## Si(111) with 100% of its topmost atoms present as Si–H (one H each), band of the symmetric C-H stretch of CH3 bonded to Si (3 modes per cell) at the reacting site after the step Si-H* + SiMe3(NMe2) → Si-SiMe3* + HNMe2, 1.2 nm² per periodic cell
rev-vdW-DF2 results
remark: the product may have lower forms
intensity-weighted ⟨ν̃_harm⟩: 2926 cm⁻¹

## the gas-phase dissociative ionization e⁻ + AsClBr → AsCl⁺ + Br + 2 e⁻
B2GP-PLYP-D3(BJ)//ωB97X-D3(BJ) results
remark: not checked against measurements
thermochemical threshold Eth(0 K): 11.50 eV

## reaction Ru(EtCp)2* → Ru(EtCp)* + (EtCp)* on Ru(0001) precovered with 10.1 H per nm², slab cell with a surface area of 1.59 nm²
r2SCAN+rVV10//rev-vdW-DF2 results
remark: the same calculation in rev-vdW-DF2 missed its lab check on clean surfaces' barriers; the search may have missed a lower arrangement of the layer; the clean surface's value is doubtful; DFT didn't follow the whole path
ΔEa,app (covered − clean), with gas-phase reference states: 0.08 eV

## GaF3(01-12) surface with one added formula unit of GaF3, reaction Ga(acac)3* → Ga(acac)3(g) at the added Ga atom (originally bonded to 6 F), 2.01 nm² slab cell
ωB97M-V//r2SCAN+rVV10 results
remark: not checked against measurements; a state may be metastable; crowded by its periodic images
desorption energy (E_des) of the etch product: 2.96 eV

## underdense amorphous InGaZnO4 of density 5.24 g/cm³, O atom (bonded to 2 In, 1 Ga and 1 Zn; 3.03 Å from the defect) at interstitial H (charge +1; as a hydroxyl; nearest metals Ga at 2.3 Å, Zn at 2.6 Å, Zn at 2.8 Å, Ga at 3.3 Å and In at 3.5 Å)
r²SCAN results
remark: such values missed their lab check; a learned potential made the glass; the sign means little, as η is near 1
¹⁷O NMR quadrupolar coupling parameter C_Q: 1.70 MHz
η (EFG): 0.90

## *CH3CH2CH3 → *CH3CHCH3 + *H on the N/Ti-terminated TiN(100) facet
optB88-vdW//rev-vdW-DF2 results
remark: not checked against measurements
reaction energy for separately adsorbed reactants and products: 0.97 eV

## atomic Br adsorbed on Si-terminated C49-TiSi2(021) (axes a < c < b)
detailed balance with unit sticking on rev-vdW-DF2 results
remark: this method missed its lab check on binding energies
log10 k_des(200 °C) in s⁻¹: -20.4
log10 k_des(300 °C) in s⁻¹: -14.4
log10 k_des(400 °C) in s⁻¹: -10.1

## rutile modification of TiO2, (110) thin film, +1% in-plane biaxial strain, Imma symmetry
PBEsol results
remark: not checked against measurements
calculated band gap Eg: 1.88 eV